Simulation summary

| Crystal | Case | Functional | Remark | Result |
|---|---|---|---|---|
| pristine W(110) | reaction TaCl5 → TaCl4* + Cl* at a full inhibitor layer of butanethiol (bound by BuSH → C4H9S* + ½ H2; 6.1 per nm²), 1.48 nm² periodic slab, gas held at 10 Pa | transition-state theory on rev-vdW-DF2//r2SCAN+rVV10 | not checked against measurements; a higher saddle may lie on the way; an unconfirmed saddle; the inhibitors move aside, over an unknown barrier; the product can fall back, so it assumes a further step that takes 1 s; with estimated vibrations | log10 of the net rate per site in s⁻¹, ignoring competing reactions (250 °C) -33.3; log10 of the net rate per site in s⁻¹, ignoring competing reactions (400 °C) -29.1; log10 of the net rate per site in s⁻¹, ignoring competing reactions (550 °C) -26.3 |
| Ru(0001) surface covered by a quarter monolayer of oxygen on hcp sites in a (2×2) pattern | MoO2Cl2 adsorbed on a full inhibitor layer of (dimethylamino)trimethylsilane (bound by SiMe3(NMe2) → SiC3H9* + C2H6N*; 1.1 per nm²), less one molecule per cell,, 1.76 nm² supercell | transition-state theory on rev-vdW-DF2//r2SCAN+rVV10 | not checked against measurements; with estimated vibrations | Arrhenius activation energy of molecular desorption (400 °C) 1.90 eV; log10 of the rate constant of molecular desorption in s⁻¹ (250 °C) -1.2; log10 of the rate constant of molecular desorption in s⁻¹ (400 °C) 3.0; log10 of the rate constant of molecular desorption in s⁻¹ (550 °C) 5.5 |
| pristine Cu(111) | reaction Ru(dmpd)2 → C14H21Ru* + H* (by C-H scission; Ru(dmpd)2 = bis(2,4-dimethylpentadienyl)ruthenium) at a full inhibitor layer of aniline (bound by aniline → C6H6N* + ½ H2; 5.4 per nm²), less one molecule per cell,, 1.48 nm² periodic slab, gas held at 10 Pa | transition-state theory on rev-vdW-DF2//r2SCAN+rVV10 | not checked against measurements; a product has no bond to the surface, and might desorb; with estimated vibrations | log10 of the reverse rate constant in s⁻¹ (250 °C) -4.9 |
| amorphous HfO$_2$ surface with 6.7 F atoms per nm² | reaction [C6H6N]H* + Ru(EtCp)2 → [C6H6N]Ru(EtCp)* + EtCpH (Ru(EtCp)2 = bis(ethylcyclopentadienyl)ruthenium) at a full inhibitor layer of aniline (bound by aniline → aniline*; 3.3 per nm²), less one molecule per cell,, 1.19 nm² supercell | optB88-vdW//r2SCAN+rVV10 | not checked against measurements; an unconfirmed saddle; one patch of a glass that a learned potential made; other bonds change too; the slab has a lower form | transition-state energy (relative to the separated reactants) 1.67 eV; activation barrier (from the adsorbed state) 3.03 eV |
| OH-terminated α-cristobalite SiO$_2$(101) (single silanols, 4.9 OH/nm²) | HfCl4 adsorbed on a full inhibitor layer of (dimethylamino)trimethylsilane (bound by SiMe3(NMe2) + H* → SiC3H9* + C2H7N; 2.5 per nm²), less one molecule per cell,, 1.63 nm² supercell | transition-state theory on HSE06-D3(BJ)//r2SCAN+rVV10 | not checked against measurements; with estimated vibrations | Arrhenius activation energy of molecular desorption (250 °C) 1.23 eV; log10 of the rate constant of molecular desorption in s⁻¹ (150 °C) 3.4; log10 of the rate constant of molecular desorption in s⁻¹ (250 °C) 6.2; log10 of the rate constant of molecular desorption in s⁻¹ (350 °C) 8.1 |
| pristine TiN(100) | reaction Mo(cht)(CO)3 → Mo(cht)(CO)2* + CO* (and then CO leaves to the gas; Mo(cht)(CO)3 = tricarbonyl(cycloheptatriene)molybdenum) at a full inhibitor layer of ethanol (bound by EtOH → C2H5O* + ½ H2; 6.7 per nm²), 1.78 nm² periodic slab, gas held at 10 Pa | transition-state theory on r2SCAN+rVV10 | not checked against measurements; with estimated vibrations | Arrhenius activation energy of desorption of the gaseous product (250 °C) 0.31 eV; log10 of the prefactor of desorption of the gaseous product in s⁻¹ (250 °C) 15.8; log10 of the rate constant of desorption of the gaseous product in s⁻¹ (250 °C) 12.9 |
| pristine Mo(110) | reaction MoO2Cl2 → MoOCl2* + O* at a full inhibitor layer of CF3C2H4SH (bound by CF3C2H4SH → C3H4SF3* + ½ H2; 5.9 per nm²), less one molecule per cell,, 1.54 nm² supercell | r2SCAN+rVV10 | the inhibitors move aside, over an unknown barrier; the reference layer relaxed to a lower form | Bader charge of the reacting O atom at the transition state -1.11 e |
| Ge(100)-2×1:H, with a single H on every dimer atom | reaction Ge-H* + MoO2Cl2 → Ge-(MoO2Cl2·H)*, 1.28 nm² supercell | optB88-vdW//r2SCAN+rVV10 | not checked against measurements | reaction energy (from the separated reactants to the adsorbed products) -0.28 eV |
| a-Si$_3$N$_4$ surface bearing 4.3 NH$_2$ groups and 4.3 NH groups per nm² | HfCl4 adsorbed on a full inhibitor layer of phenol (bound by phenol → C6H5O* + H*; 1.7 per nm²), less one molecule per cell,, 1.16 nm² supercell | transition-state theory on rev-vdW-DF2//r2SCAN+rVV10 | not checked against measurements; one patch of a glass that a learned potential made; the slab has a lower form; with estimated vibrations | Arrhenius activation energy of molecular desorption (250 °C) 1.77 eV; log10 of the rate constant of molecular desorption in s⁻¹ (150 °C) -2.3; log10 of the rate constant of molecular desorption in s⁻¹ (250 °C) 1.8; log10 of the rate constant of molecular desorption in s⁻¹ (350 °C) 4.5 |
| H-terminated Si(110) (one H per top-layer Si atom) | reaction Si-H* + Hf(NEtMe)4 → Si-Hf(NEtMe)3* + HNEtMe (Hf(NEtMe)4 = tetrakis(ethylmethylamido)hafnium), 1.25 nm² periodic slab, gas held at 10 Pa | transition-state theory on rev-vdW-DF2//r2SCAN+rVV10 | this method missed its lab check on sticking probabilities; a higher saddle may lie on the way; crowded by its periodic images | Arrhenius activation energy of the reaction from the adsorbed state (250 °C) 0.72 eV; log10 of the rate constant of the reaction from the adsorbed state in s⁻¹ (250 °C) 5.4 |